Computed values

Crystal & Case & Theory & Remark & Result \\
\hline
amorphous In-Ga-Zn oxide (In:Ga:Zn = 4:2:3) & O atom (bonded to 1 In, 1 Ga and 2 Zn at 1.84 to 2.28 Å), defect-free, quenched sample 1 & r²SCAN & such values missed their lab check; a learned potential made the glass & ¹⁷O quadrupolar coupling constant C_Q 4.19 MHz; EFG tensor asymmetry 0.48 \\
amorphous InGaZnO4 generated with a cooling rate of 270 K/ps & O atom (bonded to 1 In and 2 Ga; 2.74 Å from the defect) at interstitial H (charge -1; as H on metal; nearest metals Ga at 1.7 Å, Ga at 1.8 Å, Ga at 2.5 Å, In at 2.8 Å and Ga at 3.2 Å) & LAK on r2SCAN geometries & such values missed their lab check; a learned potential made the glass; usually not the lowest form at this charge; includes a lasting rearrangement of the glass & ¹⁷O quadrupolar coupling constant C_Q 4.91 MHz \\
a-InGaO (In:Ga = 3:1) & O atom (bonded to 2 In and 1 Ga; 3.94 Å from the defect) at an O vacancy (charge 0; the missing O was bonded to 3 In; nearest metals In at 1.8 Å, In at 2.2 Å, In at 2.3 Å, In at 2.8 Å and Ga at 3.8 Å) & LAK on r2SCAN geometries & such values missed their lab check; a learned potential made the glass & ¹⁷O quadrupolar coupling constant C_Q 4.48 MHz \\
a-InGaO (In:Ga = 1:1) & O atom (bonded to 4 In at 2.12 to 2.35 Å), defect-free, quenched sample 1 & r2SCAN with semicore states & such values missed their lab check; a learned potential made the glass; the sign means little, as η is near 1 & ¹⁷O quadrupolar coupling constant C_Q 2.48 MHz \\
amorphous In-Ga-Zn oxide (In:Ga:Zn = 2:2:1) & O atom (bonded to 2 In, 1 Ga and 1 Zn at 1.94 to 2.22 Å), defect-free, quenched sample 8 & HSE06 on r2SCAN geometries & such values missed their lab check; a learned potential made the glass & ¹⁷O quadrupolar coupling constant C_Q 1.29 MHz \\
a-InZnO (In:Zn = 5:1) & O atom (bonded to 3 In and 1 Zn at 2.10 to 2.46 Å), defect-free, quenched sample 2 & LAK on r2SCAN geometries & such values missed their lab check; a learned potential made the glass & ¹⁷O quadrupolar coupling constant C_Q 2.22 MHz \\
amorphous 3:1:2 indium-gallium-zinc oxide & O atom (bonded to 3 In and 1 Zn; 3.55 Å from the defect) at interstitial H (charge -1; as a hydroxyl; nearest metals Zn at 2.5 Å, Ga at 2.9 Å, In at 2.9 Å, Ga at 2.9 Å and In at 3.0 Å) & HSE06 on r2SCAN geometries & such values missed their lab check; a learned potential made the glass; it may ionize in a larger cell; metals trap two of the electrons, and in HSE06 such forms are almost never as stable as charge +1 & ¹⁷O quadrupolar coupling constant C_Q 2.06 MHz \\
amorphous 4:1:1 indium-gallium-zinc oxide & O atom (bonded to 2 In, 1 Ga and 1 Zn; 2.96 Å from the defect) at an O vacancy holding one H (charge +1; as H on metal; the missing O was bonded to 1 In and 2 Ga; nearest metals Ga at 1.8 Å, In at 2.3 Å, Ga at 2.7 Å, In at 3.6 Å and In at 3.6 Å) & LAK on r2SCAN geometries & such values missed their lab check; a learned potential made the glass; the sign means little, as η is near 1 & ¹⁷O quadrupolar coupling constant C_Q -2.16 MHz \\
amorphous 1:2:1 indium-gallium-zinc oxide & O atom (neighbours Ga at 1.85 Å (which has 4 O), Ga at 1.99 Å (5 O), In at 2.24 Å (6 O), In at 2.47 Å (6 O); 2.54 Å from the defect) at an O vacancy (charge +2; the missing O was bonded to 1 In and 2 Ga; nearest metals Ga at 2.1 Å, In at 2.4 Å, Ga at 2.5 Å, Ga at 3.2 Å and Ga at 3.4 Å) & r²SCAN & such values missed their lab check; a learned potential made the glass & ¹⁷O quadrupolar coupling constant C_Q 3.75 MHz; EFG tensor asymmetry 0.51 \\
amorphous In-Ga-Zn oxide (In:Ga:Zn = 2:1:2) & O atom (bonded to 2 In and 1 Ga; 3.10 Å from the defect) at an O vacancy holding one H (charge +1; as H on metal; the missing O was bonded to 3 In and 1 Ga; nearest metals Ga at 1.8 Å, In at 2.4 Å, In at 2.5 Å, In at 2.5 Å and Ga at 3.6 Å) & r²SCAN & such values missed their lab check; a learned potential made the glass & ¹⁷O quadrupolar coupling constant C_Q 5.75 MHz; EFG tensor asymmetry 0.07 \\
a-InZnO (In:Zn = 1:3) & O atom (bonded to 2 In and 2 Zn; 3.56 Å from the defect) at an O vacancy (charge 0; the missing O was bonded to 1 In and 3 Zn; nearest metals Zn at 1.7 Å, Zn at 1.8 Å, In at 2.0 Å, Zn at 2.4 Å and In at 3.3 Å) & r²SCAN & such values missed their lab check; a learned potential made the glass & ¹⁷O quadrupolar coupling constant C_Q -1.11 MHz; EFG tensor asymmetry 0.78 \\
amorphous In-Ga-Zn oxide (In:Ga:Zn = 1:1:4) & O atom (bonded to 2 In and 2 Zn; 3.45 Å from the defect) at interstitial H (charge +1; as a hydroxyl; nearest metals Ga at 2.4 Å, Zn at 2.6 Å, In at 2.6 Å, Ga at 3.1 Å and Ga at 3.5 Å) & HSE06 on r2SCAN geometries & such values missed their lab check; a learned potential made the glass & ¹⁷O quadrupolar coupling constant C_Q 2.87 MHz \\
amorphous Ga2O3 & O atom (bonded to 3 Ga; 2.64 Å from the defect) at interstitial H (charge +1; as a hydroxyl; nearest metals Ga at 2.4 Å, Ga at 2.4 Å, Ga at 2.7 Å, Ga at 2.7 Å and Ga at 2.7 Å) & r²SCAN & such values missed their lab check; a learned potential made the glass & ¹⁷O quadrupolar coupling constant C_Q 4.86 MHz; EFG tensor asymmetry 0.19 \\
amorphous In-Ga-Zn oxide (In:Ga:Zn = 2:1:3) & O atom (bonded to 1 In, 1 Ga and 2 Zn; 3.90 Å from the defect) at an O vacancy (charge +2; the missing O was bonded to 2 In and 2 Zn; nearest metals Zn at 2.5 Å, Zn at 2.5 Å, In at 2.5 Å, In at 3.0 Å and Zn at 3.1 Å) & LAK on r2SCAN geometries & such values missed their lab check; a learned potential made the glass & ¹⁷O quadrupolar coupling constant C_Q -1.96 MHz \\
amorphous 1:4:1 indium-gallium-zinc oxide & O atom (bonded to 1 In and 2 Ga at 1.83 to 2.11 Å), defect-free, quenched sample 2 & r²SCAN & such values missed their lab check; a learned potential made the glass & ¹⁷O quadrupolar coupling constant C_Q -4.52 MHz; EFG tensor asymmetry 0.80 \\
In2O3 with an amorphous structure & O atom (bonded to 3 In at 2.11 to 2.21 Å), defect-free, quenched sample 1 & r²SCAN & such values missed their lab check; a learned potential made the glass & ¹⁷O quadrupolar coupling constant C_Q 4.94 MHz; EFG tensor asymmetry 0.50 \\
amorphous 1:3:6 indium-gallium-zinc oxide & O atom (bonded to 2 Ga and 2 Zn; 2.49 Å from the defect) at an O vacancy holding one H (charge +1; as H on metal; the missing O was bonded to 2 Ga and 2 Zn; nearest metals Ga at 1.8 Å, Ga at 2.3 Å, Zn at 2.3 Å, Zn at 2.5 Å and Zn at 3.2 Å) & HSE06 on r2SCAN geometries & such values missed their lab check; a learned potential made the glass & ¹⁷O quadrupolar coupling constant C_Q -2.76 MHz \\
a-InGaO (In:Ga = 2:1) & O atom (bonded to 3 In and 1 Ga; 3.39 Å from the defect) at an O vacancy holding two H (charge 0; as two H on metals; the missing O was bonded to 4 In; nearest metals In at 2.1 Å, In at 2.2 Å, In at 2.6 Å, In at 2.6 Å and In at 3.5 Å) & r²SCAN & such values missed their lab check; a learned potential made the glass & ¹⁷O quadrupolar coupling constant C_Q 2.88 MHz; EFG tensor asymmetry 0.45 \\
amorphous 1:3:2 indium-gallium-zinc oxide & O atom (bonded to 2 Ga and 1 Zn; 2.93 Å from the defect) at interstitial H (charge -1; as H on metal; nearest metals Ga at 1.6 Å, Ga at 2.5 Å, Zn at 2.8 Å, Zn at 2.9 Å and Zn at 3.4 Å) & HSE06 on r2SCAN geometries & such values missed their lab check; a learned potential made the glass; usually not the lowest form at this charge; includes a lasting rearrangement of the glass & ¹⁷O quadrupolar coupling constant C_Q 6.21 MHz \\
amorphous 2:1:1 indium-gallium-zinc oxide & O atom (bonded to 1 In and 2 Zn at 1.87 to 2.06 Å), defect-free, quenched sample 5 & LAK on r2SCAN geometries & such values missed their lab check; a learned potential made the glass & ¹⁷O quadrupolar coupling constant C_Q 4.68 MHz \\
a-GaZnO (Ga:Zn = 2:1) & O atom (bonded to 3 Ga; 2.55 Å from the defect) at an O vacancy holding two H (charge 0; as two H on metals; the missing O was bonded to 3 Ga; nearest metals Ga at 1.6 Å, Ga at 2.2 Å, Ga at 3.1 Å, Zn at 3.2 Å and Ga at 3.3 Å) & LAK on r2SCAN geometries & such values missed their lab check; a learned potential made the glass & ¹⁷O quadrupolar coupling constant C_Q 4.72 MHz \\
amorphous 5:1:3 indium-gallium-zinc oxide & O atom (bonded to 2 In and 1 Zn; 2.33 Å from the defect) at an O vacancy (charge 0; the missing O was bonded to 2 In, 1 Ga and 1 Zn; nearest metals In at 1.6 Å, In at 2.0 Å, Zn at 2.5 Å, Ga at 2.8 Å and Zn at 3.6 Å) & r²SCAN & such values missed their lab check; a learned potential made the glass; the sign means little, as η is near 1 & ¹⁷O quadrupolar coupling constant C_Q 3.08 MHz; EFG tensor asymmetry 0.90 \\
amorphous 1:1:2 indium-gallium-zinc oxide & O atom (bonded to 1 In and 2 Zn; 3.55 Å from the defect) at interstitial H (charge -1; as a hydroxyl; nearest metals In at 2.5 Å, In at 2.6 Å, Zn at 2.6 Å, Zn at 2.8 Å and In at 2.9 Å) & LAK on r2SCAN geometries & such values missed their lab check; a learned potential made the glass; metals trap two of the electrons, and in HSE06 such forms are almost never as stable as charge +1 & ¹⁷O quadrupolar coupling constant C_Q -1.75 MHz \\
amorphous In-Ga-Zn oxide (In:Ga:Zn = 3:1:1) & O atom (bonded to 2 In and 2 Zn; 2.27 Å from the defect) at interstitial H (charge +1; as a hydroxyl; nearest metals In at 2.4 Å, In at 2.5 Å, In at 2.6 Å, Ga at 3.1 Å and In at 3.1 Å) & HSE06 on r2SCAN geometries & such values missed their lab check; a learned potential made the glass & ¹⁷O quadrupolar coupling constant C_Q -3.39 MHz \\
a-GaZnO (Ga:Zn = 1:5) & O atom (bonded to 4 Zn at 1.89 to 1.98 Å), defect-free, quenched sample 2 & HSE06 on r2SCAN geometries & such values missed their lab check; a learned potential made the glass & ¹⁷O quadrupolar coupling constant C_Q -1.66 MHz \\
amorphous In-Ga-Zn oxide (In:Ga:Zn = 10:1:1) & O atom (bonded to 2 In and 1 Zn at 1.93 to 2.08 Å), defect-free, quenched sample 1 & r²SCAN & such values missed their lab check; a learned potential made the glass & ¹⁷O quadrupolar coupling constant C_Q 4.87 MHz; EFG tensor asymmetry 0.43 \\
a-InZnO (In:Zn = 1:5) & O atom (bonded to 1 In and 3 Zn at 1.94 to 2.21 Å), defect-free, quenched sample 1 & HSE06 on r2SCAN geometries & such values missed their lab check; a learned potential made the glass & ¹⁷O quadrupolar coupling constant C_Q -2.32 MHz \\
amorphous 5:1:6 indium-gallium-zinc oxide & O atom (bonded to 2 In and 1 Zn; 3.32 Å from the defect) at interstitial H (charge -1; as H on metal; nearest metals Zn at 1.7 Å, Zn at 1.7 Å, Ga at 2.8 Å, Zn at 3.0 Å and In at 3.1 Å) & r²SCAN & such values missed their lab check; a learned potential made the glass; usually not the lowest form at this charge & ¹⁷O quadrupolar coupling constant C_Q 4.48 MHz; EFG tensor asymmetry 0.84 \\
a-InGaO (In:Ga = 1:2) & O atom (bonded to 2 In and 2 Ga at 1.91 to 2.28 Å), defect-free, quenched sample 2 & r²SCAN & such values missed their lab check; a learned potential made the glass & ¹⁷O quadrupolar coupling constant C_Q 2.34 MHz; EFG tensor asymmetry 0.41 \\